Rb3K2AgBiSb (R3m) | revPBE0 | bulk modulus B: 13 GPa
ordered W0.375Mo0.625 (Im-3m, no. 229) | r²SCAN | bulk modulus B: 292 GPa